{"formula": "Ge₂Ga₂Te₅", "sg": "R3m, rhombohedral", "case": "+1.5% equibiaxial strain in (0001)", "xc": "rev-vdW-DF2", "density of states within about 0.2 eV of the Fermi level [states/eV per atom]": 0.301, "energy relative to the unstrained cell [meV/atom]": 2.907, "mean in-plane stress, positive in tension [GPa]": 1.198}
{"formula": "Cr₂CN", "sg": "R3̄m, rhombohedral", "case": "AFM stacking of FM (0001) layers", "xc": "AM05", "density of states within about 0.2 eV of the Fermi level [states/eV per atom]": 1.079, "mean Fermi velocity [10⁵ m/s]": 1.630, "largest spin moment on one atom [μB]": 1.723}
{"formula": "Heusler LiAg2In", "sg": "Fm-3m", "xc": "GGA-PBEsol", "density of states within about 0.2 eV of the Fermi level [states/eV per atom]": 0.270, "mean Fermi velocity [10⁵ m/s]": 12.64, "Drude plasma energy (mean over directions) [eV]": 8.216, "resistivity times mean free path, ρλ (mean over directions) [10⁻¹⁶ Ω m²]": 9.418}
{"formula": "hexagonal close-packed Os", "xc": "GGA-PBE", "density of states within about 0.2 eV of the Fermi level [states/eV per atom]": 0.590, "mean Fermi velocity [10⁵ m/s]": 7.996}
{"formula": "WCS", "sg": "C2/m, monoclinic", "xc": "MS2", "density of states within about 0.2 eV of the Fermi level [states/eV per atom]": 0.391}
{"formula": "ReAg", "sg": "Cmmm, orthorhombic", "xc": "TPSS", "density of states within about 0.2 eV of the Fermi level [states/eV per atom]": 0.773, "mean Fermi velocity [10⁵ m/s]": 5.675}
{"formula": "NiAs₂", "sg": "Fm3̄m, cubic", "xc": "GGA-PBEsol", "density of states within about 0.2 eV of the Fermi level [states/eV per atom]": 0.297, "mean Fermi velocity [10⁵ m/s]": 5.519}
{"formula": "LiRhCuBi", "sg": "F4̄3m, cubic", "xc": "GGA-PBE", "density of states within about 0.2 eV of the Fermi level [states/eV per atom]": 0.644, "mean Fermi velocity [10⁵ m/s]": 4.682}
{"formula": "Pb₅GeSi₂", "sg": "Cm, monoclinic", "xc": "GGA-PBEsol", "density of states within about 0.2 eV of the Fermi level [states/eV per atom]": 0.182}
{"formula": "NaCl-type LaS", "xc": "optB88-vdW", "density of states within about 0.2 eV of the Fermi level [states/eV per atom]": 0.490, "mean Fermi velocity [10⁵ m/s]": 8.350, "shear modulus (Hill average) [GPa]": 36.64, "Young's modulus (Hill average) [GPa]": 96.13, "elastic constant C11 [GPa]": 206.1, "elastic constant C12 [GPa]": 24.68}
{"formula": "KNi₂Se₂", "sg": "I4/mmm, tetragonal", "case": "-1% equibiaxial strain in (001)", "xc": "AM05", "density of states within about 0.2 eV of the Fermi level [states/eV per atom]": 1.126, "energy relative to the unstrained cell [meV/atom]": 0.813, "mean in-plane stress, positive in tension [GPa]": -0.667}
{"formula": "BaRh₂P₂", "sg": "I4/mmm, tetragonal", "xc": "MS2", "density of states within about 0.2 eV of the Fermi level [states/eV per atom]": 0.530}